Simulation summary

Compound; Case; Functional; Iridium 4f7/2 electron binding energy below the Fermi level after calibration against a single experimental peak [eV]; Ir 4f7/2 binding energy shift relative to the substrate peak [eV]
p(2×2)-O/Ir(111) (0.25 ML, fcc hollow); "surface Ir atom (bonded to 9 Ir, and to O of the adsorbate; 1.2 Å below the adsorbate-free surface's top heavy atom) beside intact adsorbed acetone, adsorbate coverage of 0.98 per nm²"; PBEsol ΔSCF on r2SCAN+rVV10 geometries; 60.54; -0.27